First-principles data

low-density amorphous InGaZnO4 (5.24 g/cm³), Zn atom (bonded to 4 O; 3.43 Å from the defect) at an O vacancy holding two H (charge +2; as one H on metal and a hydroxyl; the missing O was bonded to 2 Ga and 1 Zn; nearest metals Ga at 1.7 Å, Ga at 1.9 Å, In at 4.0 Å, Ga at 4.0 Å and Zn at 4.2 Å) / HSE06 on r2SCAN geometries (remark: such values missed their lab check; a learned potential made the glass) / nuclear quadrupole coupling constant C_Q of ⁶⁷Zn: 23.4 MHz